Calculated properties

Formula; Symmetry; System; Theory; ΔEf [eV]
trigonal ordered In2.5Al0.5N2As; P3m1, No. 156; neutral vacant nitrogen site (Va_N) (site 1 of 4), 36-atom supercell, referenced to the pure elements; DFT-r2SCAN; 0.93